Computed values

formula & space group & case & method & calculated VBM–CBM gap [eV] \\
\hline
InGaAsSb & Pmm2 & - & mBJ & 0.29 \\
Sr2MnFeO6 & Fm-3m & pressure: 7.5 GPa & DFT (PBE) & 0.00 \\
ZrTiSe4 & - & two-dimensional structure, under an in-plane biaxial strain of +2% & RPBE & 0.21 \\
Hf2TiO6 & P-3m1 & pressure: 5 GPa & PBE0 & 4.28 \\